First-principles data

[r2SCAN] YRhIn2 [No. 63]: wavelength of the reflectance dip = 530 nm, reflectivity at the dip wavelength = 46 %
[r2SCAN] BaSn3 [P63/mmc]: wavelength of the reflectance dip = 530 nm, reflectivity at the dip wavelength = 57 %
[r2SCAN] Ba3Au4In4 [No. 217]: wavelength of the reflectance dip = 650 nm, reflectivity at the dip wavelength = 46 %
[r2SCAN] MgIn2Sn6 [No. 12]: wavelength of the reflectance dip = 670 nm, reflectivity at the dip wavelength = 46 %